Calculations on Zn3S2Se [P3m1, #156] (ε_biax = +3% in the (0001) plane) with GGA-PBEsol yield a relative change in the (0001) interplanar spacing of -1.876 %.

Calculations on InGaAl3N5 [R3m] (+3% biaxial strain in the (0001) plane) with r²SCAN yield a relative change in the (0001) interplanar spacing of -1.205 %.

With HSE, we obtain for MgSrS2O8 [R-3, #148] (ε_biax = -1.5% in the (0001) plane) a relative change in the (0001) interplanar spacing of 1.554 %.

Calculations on W2N [P63/mmc] (+1.6% biaxial strain in the (0001) plane) with r²SCAN yield a relative change in the (0001) interplanar spacing of -0.905 %.

With r2SCAN+rVV10, we obtain for r-BN [R3m] (-1% biaxial strain in the (0001) plane) a relative change in the (0001) interplanar spacing of -0.081 %.

Calculations on 3R-silver aluminate (ε_biax = -1% in the (0001) plane) with r²SCAN yield a relative change in the (0001) interplanar spacing of 0.264 %.

With HSE, we obtain for Ca3SeC3 [P-6m2] (+2% biaxial strain in the (0001) plane) a relative change in the (0001) interplanar spacing of -0.539 %.

With r2SCAN+rVV10, we obtain for hexagonal molybdenum ditelluride (ε_biax = -1% in the (0001) plane) a relative change in the (0001) interplanar spacing of 0.525 %.

Calculations on TeS2 [P-3m1] (+1.5% biaxial strain in the (0001) plane) with r2SCAN+D3(BJ) yield a relative change in the (0001) interplanar spacing of -1.238 %.

Calculations on NbLi3S3Te [R3m, #160] (ε_biax = +2% in the (0001) plane) with r²SCAN yield a relative change in the (0001) interplanar spacing of -2.173 %.

With r²SCAN, we obtain for Sc2CuO [R3m, #160] (ε_biax = +1.5% in the (0001) plane) a relative change in the (0001) interplanar spacing of -1.151 %.

With r²SCAN, we obtain for ordered Mg0.25Hg0.75S0.5Te0.5 [R3m, #160] (ε_biax = +1% in the (0001) plane) a relative change in the (0001) interplanar spacing of -0.831 %.

Calculations on GeBi4Te7 [P-3m1, #164] (ε_biax = -2% in the (0001) plane) with r2SCAN+rVV10 yield a relative change in the (0001) interplanar spacing of 2.169 %.

With r²SCAN, we obtain for In4P2AsSb [P3m1] (-1% biaxial strain in the (0001) plane) a relative change in the (0001) interplanar spacing of 0.545 %.

With r²SCAN, we obtain for ordered Sn0.25Ge0.75 [R3m, #160] (ε_biax = +1% in the (0001) plane) a relative change in the (0001) interplanar spacing of -0.400 %.

With HSE, we obtain for InScSe2 [P63/mmc, #194] (ε_biax = -1% in the (0001) plane) a relative change in the (0001) interplanar spacing of 0.544 %.